{"compound": "glassy Ga–Ge–Se (10 at.% Ga, 15 at.% Ge and 75 at.% Se)", "method": "r2SCAN+rVV10", "remark": "a learned potential made the glass; this method failed its lab check; its conductivities tend to be low", "vibrational thermal conductivity at 100 K in the Allen–Feldman model [W/m·K]": 0.124, "vibrational thermal conductivity at 150 K in the Allen–Feldman model [W/m·K]": 0.132, "vibrational thermal conductivity at 200 K in the Allen–Feldman model [W/m·K]": 0.135, "vibrational thermal conductivity at 250 K in the Allen–Feldman model [W/m·K]": 0.137, "vibrational thermal conductivity at 400 K in the Allen–Feldman model [W/m·K]": 0.139, "vibrational thermal conductivity at 500 K in the Allen–Feldman model [W/m·K]": 0.140}
{"compound": "glassy Si-Mg-O-N (cation ratio Si:Mg = 86:14, N/(N+O) = 0.25)", "method": "r2SCAN+rVV10", "remark": "a learned potential made the glass; this method failed its lab check; its conductivities tend to be low", "vibrational thermal conductivity at 100 K in the Allen–Feldman model [W/m·K]": 0.465, "vibrational thermal conductivity at 150 K in the Allen–Feldman model [W/m·K]": 0.688, "vibrational thermal conductivity at 200 K in the Allen–Feldman model [W/m·K]": 0.848, "vibrational thermal conductivity at 250 K in the Allen–Feldman model [W/m·K]": 0.965, "vibrational thermal conductivity at 400 K in the Allen–Feldman model [W/m·K]": 1.17, "vibrational thermal conductivity at 500 K in the Allen–Feldman model [W/m·K]": 1.25}
{"compound": "glassy In0.69Sn0.19W0.07Mg0.05Ox", "method": "r2SCAN+rVV10", "remark": "a learned potential made the glass; this method failed its lab check; its conductivities tend to be low", "vibrational thermal conductivity at 600 K in the Allen–Feldman model [W/m·K]": 0.830}
{"compound": "glassy InSiOx (In:Si = 91:9)", "method": "r2SCAN+rVV10", "remark": "a learned potential made the glass; this method failed its lab check; its conductivities tend to be low", "vibrational thermal conductivity at 600 K in the Allen–Feldman model [W/m·K]": 0.836}